tetragonal Cr7Mo (I4/mmm, #139), -2% (001) biaxial strain / MACE-MPA-0 (machine-learned potential) / energy relative to the unstrained cell: 16.58 meV/atom / mean in-plane stress, positive in tension: -10.73 GPa
BaSr3Hf4O12 (P4/mmm) / r²SCAN / computed band gap: 4.3 eV
BeZnTe2 (Cm) / PET-OMat-S (machine-learned potential) / volume: 26 Å³ per atom
orthorhombic PtNiRu2O8 (Immm, #71), using the Ru2PdPtO8 cell parameters / PBEsol (remark: doubtful) / net magnetic moment: 0.1 μB per atom
In3Al3P5Sb (P3m1) / PBEsol / volume: 24 Å³ per atom
tetragonal Ga4As3Sb (P-4m2, #115) / r²SCAN0 / computed band gap: 1.9 eV [expt.: GaAs0.75Sb0.25 (alloy, F-43m): band gap = 1.08 eV (film, 300 K, photoemission)]
monoclinic Al3CuIrRu (P2/m, #10) / PBEsol / density of states within about 0.2 eV of the Fermi level: 0.403 states/eV per atom / shear modulus (Hill average): 72.40 GPa / Young's modulus (Hill average): 187.0 GPa / Drude plasma energy (mean over directions): 5.498 eV / resistivity times mean free path, ρλ (mean over directions): 12.30 10⁻¹⁶ Ω m² / Poisson's ratio (Hill average): 0.291
tetragonal TaZr (P4/nmm, #129) / HSE06 / formation energy: 0.1 eV per atom